First-principles data

scalar-relativistic PBE0 gives the isolated neutral Nb–Te diatomic system (lowest electronic state found, head-on collision, by centre-of-mass energy) (remark: not checked against measurements) a minimum internuclear distance at a collision energy of 1 eV of 1.964 Å, a minimum internuclear distance at a collision energy of 3 eV of 1.897 Å, a minimum internuclear distance at a collision energy of 10 eV of 1.747 Å, a minimum internuclear distance at a collision energy of 30 eV of 1.532 Å, a minimum internuclear distance at a collision energy of 100 eV of 1.235 Å and a minimum internuclear distance at a collision energy of 300 eV of 0.958 Å.
PBE0-D3(BJ)/SMD//B3LYP-D4 gives aqueous-phase silicon–nitrogen bond hydrolysis assisted by H3PO4 in silicon nitride modeled as the Si(NHSiH3)2(NH2)-NHSiH3 cluster (3 further explicit waters, etchant at 1 mol/L, associative path) (remark: this method missed its lab check; the change with temperature is unreliable; probably overstates the barrier, as another protonated group would leave first; another path, with a much lower barrier, may be taken instead; ωB97M-V's Si-N barriers are far below those from measured etch rates) a lg(k/s⁻¹) per bond from Eyring theory at 80 °C and c(etchant) = 1 mol/L of 4.6 and a lg(k/s⁻¹) per bond from Eyring theory at 160 °C and c(etchant) = 1 mol/L of 5.5.
HSE06-D3(BJ)//r²SCAN+rVV10 with a ωB97M-V cluster correction predicts that the reaction GeH3* + H* → GeH2* + H2(g) (elimination from an adsorbed fragment; the group's H leaves with the other site's H) at the two atoms of one dimer (Ge-GeH3 and Ge-H) on otherwise H-covered Ge(001)-2×1 (2.56 nm² cell) (remark: not checked against measurements; a lower path may exist; may be too high, as the path was followed without spin) has a barrier height of 2.25 eV.
detailed balance with unit sticking on rev-vdW-DF2 gives Rh(acac)3(ads) on Rh(211) (acac: acetylacetonate) (remark: this method missed its lab check on binding energies) a log10 k_des (s⁻¹) at 200 °C of -9.1, a log10 k_des (s⁻¹) at 300 °C of -3.9 and a log10 k_des (s⁻¹) at 400 °C of -0.2.
HSE06 (relaxed in HSE06) predicts that interstitial molecular N2 in amorphous indium zinc oxide (In:Zn = 1:2) (at a site beside a void where it rests at charge 0 as an N2 molecule, with N bonded to no metal, and N bonded to no metal, Fermi level at the conduction band minimum, against N2 gas) (remark: a learned potential made the glass; not checked against measurements; without dispersion; one site in one model) has a formation energy at charge 0 of 1.62 eV.
r²SCAN+rVV10//rev-vdW-DF2 gives MoOBr4 on Mo(321) (remark: the same calculation in rev-vdW-DF2 missed its lab check; some starts fell apart, so it may be short-lived) a ΔE_ads (negative for stable adsorption) of -7.34 eV and a ΔE_form (ref. Mo(s), HBr(g), H2O(g), H2(g)) of -8.30 eV.
PW6B95-D3(BJ)//ωB97X-D3(BJ) gives the product complex for the gas-phase ligand-exchange reaction PtCl2(CO)2 + AlI3 → PtClI(CO)2 + AlClI2 (singlet) (remark: not checked against measurements) an enthalpy at 298 K with respect to the infinitely separated reactants of -146.6 kJ/mol.
HSE06 predicts that Ta on Si's site in GeSi3 in P-4m2 (an ordered alloy, on the 2g site with 2 Si + 2 Ge neighbours at a mean 2.38 Å) has a nearest-neighbour Ta–Si distance, charge state +1 of 2.47 Å, an off-centre displacement of the Ta atom at charge +1 of 0.84 Å, a nearest-neighbour Ta–Si distance, charge state 0 of 2.51 Å and an off-centre displacement of the Ta atom at charge 0 of 0.02 Å.
ωB97M-V//r²SCAN+rVV10 predicts that SiH3(NMe2) adsorbed on bare β-Si3N4(0001) (coverage 0.67 per nm², intact) (remark: not checked against measurements; the surface is metastable, as it has a lower form; at best metastable, as a reacted form is lower in r2SCAN+rVV10) has a binding energy to the surface (negative if bound) of -2.38 eV.
scalar-relativistic LDA predicts that the isolated neutral B–Mn diatomic system (lowest electronic state found, spin-unrestricted) (remark: unlike r2SCAN's) has a number of spin-up minus spin-down electrons with the atoms 0.6 Å apart of 0.00, a number of spin-up minus spin-down electrons with the atoms 0.7 Å apart of 0.00 and a number of spin-up minus spin-down electrons with the atoms 1.5 Å apart of 2.
r2SCAN gives N interstitial at the coincidence-site-lattice interface between NiAl(110) and Si-terminated 3C-SiC(111) (most stable interstitial site, one solute atom per 1.16 nm², matched at 10:14 surface cells, rotated by 10.9°, SiC strained by 1.4% and -0.6%) (remark: not checked against measurements; an idealized interface, with no sites tried inside the SiC) an E_segr vs interstitial solute in bulk NiAl (<0 = bound) of -2.93 eV.
rev-vdW-DF2 predicts that BN* on Al-terminated RuAl(100) has a total net Bader charge summed over the adsorbate atoms of -1.94 e, a work function change upon adsorption at one adsorbate per 1.07 nm² of 0.40 eV and a highest harmonic wavenumber of the adsorbate of 1365 1/cm.
HSE06 on r²SCAN+rVV10 geometries gives Mg-substituted Pbca Hf0.5Zr0.5O2 (antipolar orthorhombic), Mg/(all cations) = 3.12%, compensating O vacancy site fraction = 1.56% (clamped to the polar phase's (111) plane at +1% biaxial strain, in its own lowest orientation, one quasi-random Zr16Hf15MgO63 cell) (remark: not checked against measurements) a calculated E_gap (counting any defect levels) of 5.38 eV.
transition-state theory on r²SCAN+rVV10 predicts that the reaction O-[C8H11O2Si]* + HfCl4 → O-HfCl3* + [C8H11O2Si]Cl at a full inhibitor layer of trimethoxy(phenyl)silane (bound by SiPh(OMe)3 + H* → SiC8H11O2* + CH4O; 2.1 per nm²), less one molecule per cell, on amorphous SiO2 with 4.1 OH/nm² (1.45 nm² cell, gas at 10 Pa) (remark: not checked against measurements; one patch of a glass that a learned potential made; the reference layer relaxed to a lower form; the slab has a lower form; with estimated vibrations) has a log10 of the net turnover frequency in s⁻¹ at 150 °C, neglecting competing reactions of -15.2, a log10 of the net turnover frequency in s⁻¹ at 250 °C, neglecting competing reactions of -10.5 and a log10 of the net turnover frequency in s⁻¹ at 350 °C, neglecting competing reactions of -8.8.
LAK on r²SCAN geometries predicts that an O atom (neighbours Ga at 1.84 Å (which has 4 O), Ga at 1.92 Å (6 O), In at 2.14 Å (6 O); 2.31 Å from the defect) at interstitial H (charge 0; as H on metal; nearest metals Ga at 2.2 Å, In at 2.8 Å, Ga at 2.8 Å, Ga at 3.0 Å and Ga at 3.1 Å) in amorphous In-Ga mixed oxide with a molar In-to-Ga ratio of 1:5 (remark: a learned potential made the glass; the structure isn't a minimum in HSE06; this form is never the stable one in HSE06) has a Fermi contact coupling A_iso of ¹⁷O of -35.5 MHz, a ¹⁷O hyperfine coupling A_xx (smallest-magnitude principal value) of -25.1 MHz, a ¹⁷O hyperfine tensor eigenvalue of second-largest magnitude of -25.1 MHz and a principal value of A(¹⁷O) with the largest magnitude of -56.3 MHz.
one-shot HSE06 on r²SCAN+rVV10 orbitals and geometries gives an unsupported (111) nanosheet comprising 3 cationic layers of orthorhombic Pca21-ZrO2 (polar axis c, 1×2 cell, with 1 × (O²⁻ added on the positive face and O²⁻ taken off on the negative face) per 92 Å² cell) (remark: not checked against measurements) a surface energy σ (mean of both faces) of 1.17 J m⁻², an E_rel (reference: bulk monoclinic P21/c) of 619.1 meV per cation, a ΔE_bulk of the parent phase relative to the m-phase (P21/c) of 62.4 meV per cation, a per-pair energy of adding charges to the surfaces of the bare film (negative means energetically favourable) of -0.264 eV and a shift in bulk-based ionization potential from the bare-slab value (averaged over both surfaces) of -0.14 eV.
r2SCAN gives an O atom (bonded to 1 In, 1 Ga and 2 Zn; 3.44 Å from the defect) at an O vacancy (charge 0; the missing O was bonded to 2 Ga and 1 Zn; nearest metals Ga at 1.6 Å, Ga at 1.7 Å, Zn at 1.8 Å, Ga at 3.7 Å and Zn at 3.9 Å) in amorphous multicomponent oxide with In, Ga and Zn cations in a mole ratio of 1:3:2 (remark: such values missed their lab check; a learned potential made the glass) an electric quadrupole coupling constant C_Q of the O-17 nucleus of -1.65 MHz and a quadrupolar asymmetry parameter η_Q of 0.72.
r²SCAN+rVV10 gives HfCl4 adsorbed on a full inhibitor layer of butyltrihydroxysilane (bound by Si(nBu)(OH)3 → SiC4H11O3* + ½ H2; 5.4 per nm²) on clean (110) facet of W (1.48 nm² cell) (remark: not checked against measurements) an energy of molecular adsorption, with negative values meaning bound of -0.38 eV.
LAK on r²SCAN geometries gives an O atom (bonded to 1 In, 2 Ga and 1 Zn; 3.89 Å from the defect) at interstitial H (charge -1; as a hydroxyl; nearest metals Ga at 2.3 Å, In at 2.4 Å, Ga at 2.6 Å, Zn at 2.6 Å and In at 2.6 Å) in amorphous multicomponent oxide with In, Ga and Zn cations in a mole ratio of 1:2:1 (remark: such values missed their lab check; a learned potential made the glass; metals trap two of the electrons, and in HSE06 such forms are almost never as stable as charge +1; includes a lasting rearrangement of the glass) an electric quadrupole coupling constant C_Q of the O-17 nucleus of -1.70 MHz.
ωB97X-D3(BJ) gives the homogeneous gas-phase silylation step AlF3 + Si2H6 → Al(SiH3)F2 + SiH3F an interatomic distance R(Al-Si) of the newly created bond in the first product of 2.42 Å, a Mayer bond order (MBO) of the newly formed Al–Si bond in the first product of 0.97, a Hirshfeld charge q(Al) in the first product of 0.62 e, a distance between the newly bonded Si and F atoms in the second product of 1.61 Å, a second-product Mayer bond order for the newly created Si–F bond of 1.06 and a Hirshfeld (stockholder) charge on the second product's Si atom of 0.43 e.
r²SCAN-D4//PBE0-D3(BJ) gives the gas-phase reaction ZnMe(NiPr2) → ZnMe + NiPr2 (remark: not checked against measurements) a bond strength as the dissociation enthalpy at T = 298 K of 282.0 kJ/mol.
LAK on r²SCAN geometries predicts that an O atom (neighbours Ga at 1.80 Å (which has 4 O), Ga at 1.83 Å (3 O); 2.41 Å from the defect) at an O vacancy (charge +1; the missing O was bonded to 3 Ga; nearest metals Ga at 1.8 Å, Ga at 2.1 Å, Ga at 2.6 Å, Ga at 3.1 Å and Ga at 3.1 Å) in amorphous Ga-Zn oxide (Ga:Zn = 5:1) (remark: not checked against measurements; a learned potential made the glass; this form is never the stable one in HSE06) has a Fermi contact coupling A_iso of ¹⁷O of -70.0 MHz, a ¹⁷O hyperfine coupling A_xx (smallest-magnitude principal value) of -52.0 MHz, a ¹⁷O hyperfine tensor eigenvalue of second-largest magnitude of -53.0 MHz and a principal value of A(¹⁷O) with the largest magnitude of -104 MHz.
transition-state theory with Eckart tunneling on r²SCAN-D4//ωB97X-D3(BJ) predicts that the vapor-phase conversion of TiI4 and Zn(C2H5)2 into Ti(C2H5)I3 and Zn(C2H5)I by exchange of ligands (remark: not checked against measurements; part of the path wasn't followed, so the barrier may be higher; overstated, as the saddle lies below the reactants) has a log10(k_∞/cm³ molecule⁻¹ s⁻¹) at 100 °C of -15.4, a log10(k_∞/cm³ molecule⁻¹ s⁻¹) at 200 °C of -15.4, a log10(k_∞/cm³ molecule⁻¹ s⁻¹) at 300 °C of -15.4 and a log10(k_∞/cm³ molecule⁻¹ s⁻¹) at 400 °C of -15.3.
harmonic transition-state theory on rev-vdW-DF2 gives the reaction Ru(C2H5)Cp(CO)2* → Ru(C2H4)Cp(CO)2* + H* on Ru(0001) precovered with 10.1 H per nm² (1.59 nm² cell) (remark: this method missed its lab check on clean surfaces' barriers; the search may have missed a lower arrangement of the layer; may be too fast, as any rise to the separated fragments isn't counted) a log10(k_1/s⁻¹), forward step, T = 200 °C of 5.3, a log10(k_1/s⁻¹), forward step, T = 300 °C of 6.5, a log10(k_1/s⁻¹), forward step, T = 400 °C of 7.3 and a log10(s_r) at 300 °C, with s_r the reactive sticking coefficient without blocking by the layer of 0.0.